Simulation summary

1. In5AlAs2Sb4 (Pm), Pb substituting for In (site 1 of 5), 1 in 10: PBEsol calculated occupied-unoccupied gap 0.000 eV
2. Ba3SrAs (barium strontium arsenide) (No. 166), K at the Ba position (K(Ba)), 1 in 21: PBEsol DOS within ~0.4 eV of EF 1.183 states/eV per atom
3. Rh3Ni4 intermetallic, slab cut parallel to the (001) plane, about 12 Å thick ({100} on the underlying cubic axes): HISS net spin moment 1.05 μB/atom
4. HfTiGe (P4/nmm), neutral Ge-on-Ti antisite, 24-atom cell: HSE06 DOS within ~0.4 eV of EF 0.461 states/eV per atom
5. MgNiP (P63/mmc), Te substituting for P, 1 in 8: PBEsol DOS within ~0.4 eV of EF 0.448 states/eV per atom
6. Y2IrSi2 (yttrium iridium silicide), slab cut parallel to the (100) plane, about 13 Å thick (on the ordered crystal's own axes), with Lu for the outermost Y: HSE06 vacuum work function 3.66 eV
7. AuI (C2/m), sheet, 4 layers: sX-LDA calculated lowest direct band-gap energy E_dir 2.282 eV
8. Sc2PAs (No. 166), neutral P vacancy (V(P)), 28-atom cell: r2SCAN avg. 1NN radial relaxation around the defect (+ outward, − inward) 0.091 Å, largest displacement magnitude among host-lattice atoms 0.093 Å
9. CaPb2O2Cl2, Sb substituting for Pb in a sheet, 1 in 10: r2SCAN (remark: doubtful) ionization potential 4.32 eV
10. InAl2N3 (indium aluminum nitride) (No. 9), (010) surface plane, 4.9 Å film: r2SCAN+D3(BJ) specific surface energy 2.34 J m⁻²
11. InGaAlAs3 (indium gallium aluminum arsenide) (No. 156), (11-20) surface plane, 10.3 Å film: HSE06 specific surface energy 0.62 J m⁻²
12. hafnium tritelluride (No. 11), Sn at the Hf position (Sn(Hf)), 12.5% Sn: r2SCAN+rVV10 lattice parameter a 5.926 Å, unit cell dimension b 3.918 Å, c lattice constant 10.21 Å, ⟨dNN⟩ (dopant site, 8-fold coordination) 3.154 Å, change in average atomic volume 1.106 %
13. Mg2PdAu8 intermetallic (No. 12), (110) surface plane, 11.6 Å film: HSE06 DOS within ~0.2 eV of EF 0.246 states/eV per atom
14. lead monoxide (No. 186), 2D slab, 4 layers: TASK (remark: doubtful) ionization potential 4.02 eV
15. Ti6Cu4In3Pb3 intermetallic (No. 38): r2SCAN atomic volume 17.9 Å3/atom
16. Ag10Zn2AsP (I4/mmm): r2SCAN+SOC atomic volume 17.9 Å3/atom
17. Sc3Pd4Ag intermetallic (No. 166), Co at the Pd position (Co(Pd)) (next to 3 Ag, 6 Pd and 5 Sc), 1 in 16: HSE06 energy of substitution 2.37 eV
18. Ru4Pd2Ni2Si7Ge (No. 8): PBEsol DOS within ~0.4 eV of EF 0.328 states/eV per atom, enthalpy of mixing ΔH_mix from the Pm end members Ru2PdNiGe4 and Ru2PdNiSi4 5.483 meV atom⁻¹
19. LuCuO3 (lutetium copper oxide) (No. 62), (100) surface plane, 6.1 Å film: HSE06 EA 5.25 eV
20. SrAl2TiO6 (C2/c): AM05 (remark: doubtful) mh* (harmonic average over directions) 3.944 m_e
21. SrCa5O6 (C2/m): r2SCAN mh* (harmonic average over directions) 0.883 m_e
22. CrPt5, (010) film, about 12 Å thick, with Ni for the outermost Pt: HSE06 DOS within ~0.2 eV of EF 0.350 states/eV per atom, spin polarization near EF 46.70 %, highest spin magnetic moment among all atomic sites 3.226 μ_B
23. CrIr4 intermetallic, slab cut parallel to the (110) plane, about 8 Å thick ({210} on the underlying cubic axes), with Ni for the outermost Ir: PBEsol mean nearest-neighbour (NN) spacing 2.504 Å, height difference Δz between the highest and lowest atoms 7.074 Å, substituent–host nearest-neighbor distance in the film 2.424 Å
24. Hf2TiMoN2 (Amm2), (010) surface, 11.2 Å film: TM DOS within ~0.2 eV of EF 0.639 states/eV per atom